Simulation summary

Task: estimate the r²SCAN+D3(BJ) result for Cu3Si (space group Pmmn).
Answer: DOS within ~0.4 eV of E_F 0.254 states/eV per atom

Q: What does DFT (LDA) give for Sr2PtPd3 (space group R-3m)?
A: The DOS within ~0.4 eV of E_F is 0.497 states/eV per atom.